First-principles data

Q: What does phonons at Γ and the response to a field (r2SCAN) give for K2In2SnO6 (space group C2/m)?
A: The static permittivity, as AMSET was given it is 8.4 and the polar phonon's effective energy is 54 meV.

Q: What does r²SCAN give for trigonal SrCd₂As₂ (space group #164) (remark: without LO-TO splitting)?
A: The highest zone-center phonon frequency is 165 cm⁻¹.

Q: What does r²SCAN give for half-Heusler TiPdSb (remark: the magnetic order is undecided)?
A: The largest atomic moment is 0.89 μB, the magnetisation is 0.00 T, the size of the spin polarisation at Fermi level is 0.0 % and the lead of parallel spins over the best other order is 0.0 meV per magnetic atom.

Task: estimate the HSE result for SrBr2 (space group Pnma).
Answer: theoretical band gap 5.69 eV

Task: estimate the r²SCAN result for rhombohedral Y₃Th₃H₈F₁₃ (space group #160).
Answer: formation energy -2.88 eV per atom

Task: estimate the r2SCAN+rVV10 result for monoclinic SnS₂O₆F₂ (space group #14).
Answer: lowest optical vibration at Γ 26 cm⁻¹, highest vibration at Γ, with the longitudinal shift 1357 cm⁻¹ and least principal static permittivity 6.44

Task: estimate the HSE result for La2TeI2 (space group R-3m).
Answer: theoretical band gap 0.00 eV

Measurements on Na2CO3 (C2/m) find a density of 2.53 g/cm³ (293 to 298 K).
Task: estimate the PBE0 result for monoclinic Na₂CO₃ (space group #9).
Answer: theoretical least direct gap 6.82 eV and density 2.53 g/cm³